Calculated properties

[r2SCAN+rVV10] freestanding (010)-oriented Hf₀.₅Zr₀.₅O₂ thin film 6 cation layers thick, cut from the ferroelectric orthorhombic Pca2_1 phase, polar axis c, Hf and Zr in alternate planes, 2×1 cell, bare, doped with 2 Y for Hf and 1 O vacancy per 53 Å² cell, dopants in the outermost cation layer (remark: this method missed its lab check; includes a rearrangement of a face with the dopants in the middle): yttrium segregation energy with respect to the slab center (negative values favor segregation) = -0.014 eV per Y